Computed values

HZO (Pc, monoclinic), F substitutional on O complexed with a F substitutional on O, polar orthorhombic phase, Hf and Zr in alternate (001) planes, charge -1, spin 1/2, on the O site with 1 Hf and 2 Zr at a mean 2.11 Å and the O site with 1 Hf and 2 Zr at a mean 2.11 Å, about C1 symmetry, nucleus: F with 1 Hf at 2.11 Å and 2 Zr at 2.14 to 2.32 Å, part of the defect, 2.32 Å from the atom with the most spin | HSE06 (remark: this charge is never the stable one; in a test radical the isotropic part was over 25% off the all-electron value) | ¹⁹F principal hyperfine coupling constant (smallest in magnitude) 16.5 MHz | ¹⁹F principal hyperfine coupling constant (intermediate in magnitude) 19.8 MHz | principal value of A(¹⁹F) with the largest magnitude 84.9 MHz | core contribution to the ¹⁹F Fermi-contact hyperfine coupling -8.59 MHz
α-quartz SiO2(0001) at an F density of 9.7 per nm², etch step (*O)2SiF2 + CF3(g) → (*O)SiF2(CF3) + *O• (CF3• breaking the Si-O back bond, from the Si side), 1.44 nm^2 surface supercell | HSE06-D3(BJ)//r²SCAN+rVV10 (remark: not checked against measurements) | adsorption energy of the unreacted molecule (negative = exothermic) -0.11 eV | reaction energy from the separated reactants to the product 2.63 eV
unsupported 6-cation-layer (111) slab cleaved from ferroelectric o-ZrO2 (Pca21), polar axis along c, 1×2 supercell (92 Å²) with 2 OH⁻ adsorbed on the positive surface and 2 H⁺ on the negative surface, 2 La substituting for Zr and 1 oxygen vacancy, dopants in the outermost cation layer of the positive polar surface | r²SCAN+rVV10 (remark: this method missed its lab check) | dopant segregation energy (mid-film reference, negative when segregation is favored) -2.031 eV per La
otherwise H-passivated diamond(001)-2×1, reaction C2H4(g) → C2H4* (addition to dangling bonds; one C atom bonds to each site) at the two atoms of one dimer (bare C and bare C), periodic surface cell, 1.01 nm² | ωB97M-V//r²SCAN+rVV10 with a CCSD(T) cluster correction (remark: r2SCAN+rVV10 missed its lab check on barriers) | ΔE‡ (from the adsorbed state) 1.89 eV | ΔETS with reactants at infinite separation as reference 1.65 eV | ΔE‡_rev 4.76 eV | energetic span of the reaction path (largest rise from any state to a later one) 1.89 eV